Calculated properties

r2SCAN run on tetragonal Ca4SbAsO (space group I4mm, no. 107) finished: crystal density = 3.65 g cm⁻³, energy above the lowest-energy combination of other phases = 1 meV atom⁻¹, energy of cohesion = 4.28 eV/atom
r2SCAN run on tetragonal YCu4P3 (space group P4/nmm, no. 129) finished: crystal density = 6.20 g cm⁻³, energy above the lowest-energy combination of other phases = 61 meV atom⁻¹, energy of cohesion = 4.24 eV/atom, D(EF) = 0.14 per eV per atom
r2SCAN run on monoclinic SrCa3O4 (space group C2/m, no. 12) finished: crystal density = 3.86 g cm⁻³, energy above the lowest-energy combination of other phases = 24 meV atom⁻¹, energy of cohesion = 5.56 eV/atom
r2SCAN run on ZrCuSiAs-type LaMnAsO finished: crystal density = 6.15 g cm⁻³, energy above the lowest-energy combination of other phases = -174 meV atom⁻¹, energy of cohesion = 5.42 eV/atom
r2SCAN+rVV10 run on tetragonal Sr8Bi5I (space group I-4, no. 82) finished: crystal density = 5.98 g cm⁻³, energy above the lowest-energy combination of other phases = -31 meV atom⁻¹, energy of cohesion = 3.38 eV/atom
r2SCAN run on NdAgAs2 (space group P4/nmm) finished: crystal density = 7.69 g cm⁻³, energy above the lowest-energy combination of other phases = 12 meV atom⁻¹, D(EF) = 0.21 per eV per atom
r2SCAN+rVV10 run on monoclinic Ba3Cd2Bi2Sb2 (space group C2/m, no. 12) finished: crystal density = 6.73 g cm⁻³, energy above the lowest-energy combination of other phases = 1 meV atom⁻¹, energy of cohesion = 3.12 eV/atom, D(EF) = 0.15 per eV per atom
r2SCAN run on orthorhombic Hf2TiO6 (space group Pbcn, no. 60) finished: crystal density = 8.08 g cm⁻³, energy above the lowest-energy combination of other phases = 22 meV atom⁻¹, energy of cohesion = 7.45 eV/atom
r2SCAN run on orthorhombic Sc3Sb2Se (space group Immm, no. 71) finished: crystal density = 5.32 g cm⁻³, energy above the lowest-energy combination of other phases = 20 meV atom⁻¹, energy of cohesion = 4.62 eV/atom, D(EF) = 0.37 per eV per atom
r2SCAN run on orthorhombic Ba4Pd5PtP6 (space group Immm, no. 71) finished: crystal density = 7.33 g cm⁻³, energy above the lowest-energy combination of other phases = 66 meV atom⁻¹, energy of cohesion = 4.36 eV/atom, D(EF) = 0.31 per eV per atom
r2SCAN+U run on monoclinic Cu5Mn7O16 (space group C2/m, no. 12) finished: crystal density = 5.43 g cm⁻³, energy above the lowest-energy combination of other phases = 26 meV atom⁻¹, D(EF) = 0.09 per eV per atom
r2SCAN run on Co5Al6 (space group P-3m1) finished: crystal density = 5.62 g cm⁻³, energy above the lowest-energy combination of other phases = 65 meV atom⁻¹, energy of cohesion = 4.55 eV/atom, D(EF) = 0.45 per eV per atom
vdW-DF-cx run on tetragonal CsMgP (space group P4/nmm, no. 129) finished: crystal density = 3.70 g cm⁻³, energy above the lowest-energy combination of other phases = -158 meV atom⁻¹
r2SCAN+rVV10 run on tetragonal titanium(III) oxyfluoride (TiOF) (space group P4/mmm, no. 123) finished: crystal density = 4.32 g cm⁻³, energy above the lowest-energy combination of other phases = 3 meV atom⁻¹, energy of cohesion = 6.31 eV/atom, D(EF) = 0.38 per eV per atom; vs experimental value: TiOF (rutile, P42/mnm): density 4.22 g/cm³ (X-ray density, X-ray cell)
r2SCAN run on BaPd2SnAs (space group P21/m) finished: crystal density = 8.00 g cm⁻³, energy above the lowest-energy combination of other phases = 41 meV atom⁻¹, energy of cohesion = 4.06 eV/atom, D(EF) = 0.51 per eV per atom
r2SCAN run on RuCu2Zn5 (space group I4/mmm) finished: crystal density = 8.91 g cm⁻³, energy above the lowest-energy combination of other phases = 6 meV atom⁻¹, energy of cohesion = 2.82 eV/atom, D(EF) = 0.31 per eV per atom
r2SCAN run on Ti2ON (space group P4/mmm) finished: crystal density = 5.46 g cm⁻³, energy above the lowest-energy combination of other phases = 129 meV atom⁻¹, energy of cohesion = 6.48 eV/atom, D(EF) = 0.52 per eV per atom
r2SCAN run on orthorhombic Zr4FeN2 (space group Cmcm, no. 63) finished: crystal density = 7.03 g cm⁻³, energy above the lowest-energy combination of other phases = 46 meV atom⁻¹, energy of cohesion = 6.45 eV/atom, D(EF) = 0.41 per eV per atom
r2SCAN run on tetragonal MnCoGa (space group I4mm, no. 107) finished: crystal density = 7.93 g cm⁻³, energy above the lowest-energy combination of other phases = -6 meV atom⁻¹, energy of cohesion = 3.84 eV/atom, D(EF) = 0.17 per eV per atom
r2SCAN run on MnMoN2 (space group Pbcm) finished: crystal density = 7.39 g cm⁻³, energy above the lowest-energy combination of other phases = 11 meV atom⁻¹, energy of cohesion = 5.24 eV/atom
r2SCAN run on monoclinic SrIn2As2 (space group P2/m, no. 10) finished: crystal density = 5.48 g cm⁻³, energy above the lowest-energy combination of other phases = 15 meV atom⁻¹, energy of cohesion = 3.25 eV/atom
r2SCAN run on orthorhombic Y3InO6 (space group Pnnm, no. 58) finished: crystal density = 6.29 g cm⁻³, energy above the lowest-energy combination of other phases = 81 meV atom⁻¹, energy of cohesion = 6.47 eV/atom
r2SCAN+rVV10 run on AgCd2InS4 (space group Cm) finished: crystal density = 4.85 g cm⁻³, energy above the lowest-energy combination of other phases = 27 meV atom⁻¹, energy of cohesion = 3.23 eV/atom
r2SCAN+rVV10 run on tetragonal ZnIn2GeAs4 (space group I-42m, no. 121) finished: crystal density = 5.51 g cm⁻³, energy above the lowest-energy combination of other phases = 26 meV atom⁻¹, energy of cohesion = 3.17 eV/atom
r2SCAN run on tetragonal Sr4Bi2O (space group I4mm, no. 107) finished: crystal density = 5.85 g cm⁻³, energy above the lowest-energy combination of other phases = -66 meV atom⁻¹, energy of cohesion = 3.80 eV/atom
r2SCAN run on orthorhombic YZr2N3 (space group Immm, no. 71) finished: crystal density = 6.79 g cm⁻³, energy above the lowest-energy combination of other phases = 34 meV atom⁻¹, D(EF) = 0.27 per eV per atom
r2SCAN run on cubic HfMn (space group Fd-3m, no. 227) finished: crystal density = 11.03 g cm⁻³, energy above the lowest-energy combination of other phases = 13 meV atom⁻¹, energy of cohesion = 4.93 eV/atom, D(EF) = 0.72 per eV per atom
r2SCAN run on tetragonal NbIr2 (space group I4_1/amd, no. 141) finished: crystal density = 17.34 g cm⁻³, energy above the lowest-energy combination of other phases = 14 meV atom⁻¹, energy of cohesion = 7.53 eV/atom, D(EF) = 0.53 per eV per atom
r2SCAN+rVV10 run on Mg3CdTe4 (space group P-4m2) finished: crystal density = 4.29 g cm⁻³, energy above the lowest-energy combination of other phases = 2 meV atom⁻¹, energy of cohesion = 3.00 eV/atom
HSE06 run on triclinic ErMoO4Br (space group P-1, no. 2) finished: crystal density = 5.49 g cm⁻³, energy above the lowest-energy combination of other phases = -7 meV atom⁻¹
r2SCAN run on monoclinic MnFe3Ga2 (space group C2/c, no. 15) finished: crystal density = 7.97 g cm⁻³, energy above the lowest-energy combination of other phases = 76 meV atom⁻¹, energy of cohesion = 3.90 eV/atom, D(EF) = 0.38 per eV per atom
r2SCAN run on monoclinic Mn5Fe2 (space group C2/c, no. 15) finished: crystal density = 6.88 g cm⁻³, energy above the lowest-energy combination of other phases = 81 meV atom⁻¹, energy of cohesion = 3.56 eV/atom, D(EF) = 0.54 per eV per atom